Calculated properties

Q: What does r²SCAN give for Na3Ba(O2)4 (I4/mmm)?
A: The μ_O is 0.27 Bohr magnetons.

Q: What does r²SCAN+U give for Rb2UBr2Cl4 (C2/m)?
A: The μ_U is 1.89 Bohr magnetons.

Task: estimate the r²SCAN+U result for MnInAlF$_6$ (P312, No. 149).
Answer: μ_Mn 4.28 Bohr magnetons

Q: What does r²SCAN+rVV10 give for LaPuCl6 (P-6)?
A: The μ_Pu is 4.78 Bohr magnetons.

Task: estimate the r²SCAN+U result for Rb2CrPu3O12 (C2/m).
Answer: μ_Cr 2.24 Bohr magnetons

Q: What does r²SCAN+U give for Cr$_2$PaNpO$_8$ (C2, No. 5)?
A: The μ_Np is 1.80 Bohr magnetons.

Task: estimate the r²SCAN+U result for UIn$_{3}$I$_{7}$ (P1).
Answer: μ_U 2.12 Bohr magnetons

Q: What does r²SCAN give for MgIn(BO$_3$)$_2$ (R$\bar{3}$, No. 148)?
A: The μ_O is 0.11 Bohr magnetons.

Q: What does r²SCAN give for CoNiPt (I4mm, No. 107)?
A: The μ_Co is 2.12 Bohr magnetons, the μ_Ni is 0.87 Bohr magnetons and the μ_Pt is 0.30 Bohr magnetons.

Task: estimate the r²SCAN result for CrMnRu (Imma).
Answer: μ_Cr -1.16 Bohr magnetons, μ_Mn 1.96 Bohr magnetons and μ_Ru -0.17 Bohr magnetons

Q: What does r²SCAN give for CrCo$_7$ (Fm$\bar{3}$m, No. 225)?
A: The μ_Cr is -2.85 Bohr magnetons.

Task: estimate the r²SCAN+U result for TlU(AsO$_4$)$_2$ (P$\bar{3}$m1, No. 164).
Answer: μ_U 0.89 Bohr magnetons

Task: estimate the r²SCAN result for Co$_2$Rh$_3$Ir$_3$ (Immm, No. 71).
Answer: μ_Co 2.06 Bohr magnetons

Q: What does r²SCAN+U give for PbNiOsO6 (P312)?
A: The μ_Ni is 1.62 Bohr magnetons, the μ_Os is 0.03 Bohr magnetons and the μ_O is 0.04 Bohr magnetons.

Q: What does r²SCAN+rVV10 give for CsPu$_2$Br$_5$ (Immm, No. 71)?
A: The μ_Pu is 5.49 Bohr magnetons.

Task: estimate the r²SCAN+U result for ZnMnFe4O8 (F-43m).
Answer: μ_Mn -3.92 Bohr magnetons and μ_Fe 4.00 Bohr magnetons